formula & system & method & remark & result \\
\hline
amorphous InGaZnO4 (cooled at 270 K/ps) & Ga atom (bonded to 5 O at 1.82 to 2.02 Å), defect-free, quenched sample 7 & r2SCAN with semicore states & such values missed their lab check; a learned potential made the glass & ⁷¹Ga NMR quadrupolar coupling parameter C_Q -11.6 MHz \\
Ru–CO bond cleavage in adsorbed Ru(CO), giving Ru* + CO*, on Ru(0001) & - & harmonic transition-state theory on rev-vdW-DF2 & this method missed its lab check on barriers & log10 of the rate constant of the forward reaction in s⁻¹ at 200 °C 10.0; log10 of the rate constant of the forward reaction in s⁻¹ at 300 °C 10.5; log10 of the rate constant of the forward reaction in s⁻¹ at 400 °C 10.9; common logarithm of the rate constant of the back reaction in s⁻¹ per site, at 300 °C and unit coverages 8.5 \\
bare CoSi$_2$(111) slab with a Si-Co-Si top trilayer & butanethiol adsorbed, 1.10 nm² supercell & transition-state theory on r2SCAN+rVV10 & not checked against measurements & molecular desorption activation energy from the local Arrhenius slope at 250 °C 1.19 eV; log10 A (s⁻¹), molecular desorption, 250 °C 17.9; base-10 logarithm of the rate constant for desorption of the intact molecule in s⁻¹ at 150 °C 3.7; base-10 logarithm of the rate constant for desorption of the intact molecule in s⁻¹ at 250 °C 6.4; base-10 logarithm of the rate constant for desorption of the intact molecule in s⁻¹ at 350 °C 8.2; base-10 logarithm of the rate constant for desorption of the intact molecule in s⁻¹ at 450 °C 9.5 \\
an adlayer of CN on Si-terminated tetragonal WSi2(112) & 1.24 nm² cell & rev-vdW-DF2 & not checked against measurements & adlayer energy of formation normalized per adsorbate, 0.8 adsorbates per nm², reference gases CH$_4$, NH$_3$ and H$_2$ 2.28 eV; adlayer energy of formation normalized per adsorbate, 3.2 adsorbates per nm², reference gases CH$_4$, NH$_3$ and H$_2$ 2.43 eV \\